DFT results

aqueous [Fe(C4H5O4)(OH)(H2O)4]⁺, octahedral, sextet, ligand bound by 1 carboxyl O, protonated at carboxyl O; ligand, in any protonation state: succinate by ωB97M-V/SMD//B3LYP-D4 with no outer waters -> ligand carboxyl O–Fe Wiberg bond order 0.35, Fe–OH Wiberg bond index 0.66, lowest Fe–O(H2O) WBI 0.16, largest Fe–water Wiberg bond order 0.22
[Fe(C₂H₃O₂)(H₂O)₅]⁺(aq), octahedral, quintet, ligand bound by 1 carboxyl O; ligand, in any protonation state: acetate by ωB97M-V/SMD//B3LYP-D4 with no outer waters -> ligand carboxyl O–Fe Wiberg bond order 0.24, WBI for the Fe–O_water bond 0.15
[Fe(C₂H₄NO₂)(OH)(H₂O)₃]⁺(aq), octahedral, sextet, ligand bound by 1 amine N and 1 carboxyl O; ligand, in any protonation state: glycinate by ωB97M-V/SMD//B3LYP-D4 with no outer waters -> ligand carboxyl O–Fe Wiberg bond order 0.27, Wiberg bond order between iron and the ligand's amine nitrogen 0.28, Fe–OH Wiberg bond index 0.63, lowest Fe–O(H2O) WBI 0.19, largest Fe–water Wiberg bond order 0.20
[Fe(C₃H₂O₄)(H₂O)₄]⁺(aq), octahedral, sextet, ligand bound by 2 carboxyl O; ligand, in any protonation state: malonate by ωB97M-V/SMD//B3LYP-D4 with no outer waters -> ligand carboxyl O–Fe Wiberg bond order 0.42, lowest Fe–O(H2O) WBI 0.19, largest Fe–water Wiberg bond order 0.22
[Fe(C₃H₇NO₂)(OH)(H₂O)₄]2+ in water, octahedral, sextet, ligand bound by 1 carboxyl O, protonated at amine N; ligand, in any protonation state: L-alaninate by ωB97M-V/SMD//B3LYP-D4 with no outer waters -> ligand carboxyl O–Fe Wiberg bond order 0.22, Fe–OH Wiberg bond index 0.68, lowest Fe–O(H2O) WBI 0.20, largest Fe–water Wiberg bond order 0.24